Simulation summary

crystal & space group & case & functional & remark & result & experiment \\
\hline
LaScSe3 & Pnma & - & PET-OMat-S+D3(BJ) (machine-learned potential) & without LO-TO splitting & ω$_{max}$(Γ) 270 cm^-1 & - \\
La$_2$Au & Fm$\bar{3}$m & - & SevenNet-0 (machine-learned potential) & without LO-TO splitting & ω$_{max}$(Γ) 87 cm^-1 & - \\
La$_3$Y$_3$InGa$_2$Ge$_3$ & C2 & under biaxial strain of -3% in the (001) plane & DFT-PBEsol & - & mean atomic volume 24.2 Å³/atom & - \\
hcp Fe & P63/mmc & +0.75% shear strain between [0001] and [1-100] & DFT-r2SCAN & - & mean nearest-neighbour (NN) spacing 2.373 Å; minimum first-shell coordination distance d$_{min}$ of Fe 2.373 Å; longest Fe bond length in the first coordination shell 2.434 Å & - \\
Ti$_2$WCu & P4/mmm & - & DFT-r2SCAN & - & density of states N(E) averaged over approximately E$_F$ ± 0.2 eV 0.941 states/eV per atom; mean Fermi speed 3.494 10⁵ m/s; Hill shear modulus 56.03 GPa; isotropic Young's modulus in the Voigt–Reuss–Hill (VRH) scheme 150.5 GPa; elastic stiffness coefficient c$_{11}$ 236.7 GPa; elastic stiffness coefficient c$_{12}$ 152.1 GPa & - \\
La2SeSHF & P3m1 & 1 + 1 superlattice & RPA@r2SCAN & - & E$_{form}$ -2.50 eV atom⁻¹ & - \\
Cd$_2$HgZnSe$_4$ & Cm & under biaxial strain of -0.8% in the (001) plane & Stillinger-Weber (force field) & - & E$_{strain}$ 1.036 meV atom⁻¹; mean in-plane stress (negative in compression) -0.783 GPa & - \\
KCaYF6 & P-6 & - & HISS & - & theoretical E$_g$ 10.82 eV & - \\
FrLiHgS$_2$ & I$\bar{4}$m2 & shear strain of +0.75% between the [110] and [001] directions & DFT-PBEsol & without LO-TO splitting & ω$_{max}$(Γ) 301 cm^-1 & - \\
ScCo$_2$Ag & P4/mmm & - & DFT-PBEsol & - & density of states N(E) averaged over approximately E$_F$ ± 0.4 eV 0.985 states/eV per atom; spin polarization near the Fermi level -78.42 %; maximum zone-centre vibrational frequency of the computational cell 289.0 cm^-1; maximum atom-resolved spin moment 1.037 Bohr magnetons & - \\
w-BN & P63mc & +1.2% uniaxial strain along [1-100] & B3LYP & - & theoretical E$_g$ 7.35 eV & unstrained BN (hexagonal, P63/mmc): band gap 6.4 eV (approximate) \\
SrPtSO$_6$ & P312 & - & BEEF-vdW & - & lowest zone-center optical phonon frequency (negative if imaginary) 120.7 cm^-1 & - \\
MnCo2Sn & Fm-3m & +3% biaxial strain in the (001) plane & PBEsol+SOC & - & magnetization M 1.26 μ_B/atom & unstrained MnCo2Sn (Fm-3m): saturation moment per atom 1.24 μB (low temperature compared to Tc, SQUID magnetometry) \\
Mg$_2$Sc$_2$Rh$_3$ & R$\bar{3}$m & - & DFT-PBEsol & - & E$_{form}$ -0.64 eV atom⁻¹ & - \\
Rb$_2$LiBi & Cmcm & - & DFT-r2SCAN & - & mean atomic volume 41.6 Å³/atom & - \\
Cs$_2$RbAgF$_4$ & Immm & - & DFT-r2SCAN & - & maximum zone-centre vibrational frequency of the computational cell 313.4 cm^-1 & - \\